Computed values

According to r²SCAN, orthorhombic YCoGa₂ (Pnma, #62) has a computed Eg of 0.00 eV.
At the r2SCAN+U level, rhombohedral Mn₂Ti₃Sb(PO₄)₆ (R3, #146) shows a net μ_spin (SOC) of 1.00 μB per formula unit.